First-principles data

cubic TaC (tantalum(IV) carbide) in Fm-3m, sodium diffusion by exchange with a vacancy, on Ta's site, paired with a vacancy of Ta
functional: PBEsol on r2SCAN geometries
remark: not checked against measurements
vacancy–solute binding energy, positive for attraction: -0.18 eV

C on O's site near the interface of amorphous Al2O3 on amorphous InGaZn4O7, 1.9 Å into the amorphous InGaZn4O7 from interface 1
functional: HSE06
remark: one site in one model; the glass itself may hold the carrier; includes a wider rearrangement of the stack; an unsure charge correction; this method missed its lab check
+6/-2 trap level above the valence band edge of amorphous InGaZn$_4$O$_7$: 2.45 eV